Task: estimate the v2-sregTM result for FeCoPt₂Ni₃ in #10.
Answer: calculated electronic band gap 0.00 eV

Task: estimate the HSE result for the (110) surface of Sc4ZrNi5 in P4/mmm (8.8 Å film).
Answer: calculated electronic band gap 0.00 eV

Task: estimate the HSE result for the BaPb₄Se₅(010) surface in #71 (d_slab = 9.3 Å).
Answer: calculated electronic band gap 1.68 eV

Task: estimate the GGA-PBEsol result for MgMnTe2 in P-4m2 (remark: not the ground state).
Answer: calculated electronic band gap 0.59 eV

Task: estimate the HSE result for the FrLuSe₂(112̄0) surface in #166 (d_slab = 10.3 Å).
Answer: calculated electronic band gap 2.52 eV

Q: What does GGA-PBEsol give for the Sc₆SbSe₅(010) surface in #12 (d_slab = 11.6 Å)?
A: The calculated electronic band gap is 0.00 eV.

Q: What does r²SCAN give for the orthorhombic YFeO₃(100) surface in #62 (d_slab = 11.1 Å)?
A: The calculated electronic band gap is 0.00 eV.
In the lab, bulk YFeO3 (Pnma) shows a band gap of 2.58 eV.

Task: estimate the HSE result for MgCdS₂ in #26.
Answer: calculated electronic band gap 3.25 eV

Q: What does HSE12 give for a slab model of the (101) surface of Ag₂Cu₃ (thickness ~8 Å, Ti replacing the outermost Ag atoms)?
A: The calculated electronic band gap is 0.00 eV.

Task: estimate the GW (G₀W₀@PBEsol) result for a sheet of Ga2SeS in P2/m (2 layers).
Answer: calculated electronic band gap 2.99 eV

Q: What does HSE give for the AuGaTe₃(010) surface in #2 (d_slab = 12.8 Å)?
A: The calculated electronic band gap is 0.37 eV.

Q: What does MGGAC give for the (100) surface of Ti2PtSi2 in P4/mbm (9.3 Å film)?
A: The calculated electronic band gap is 0.00 eV.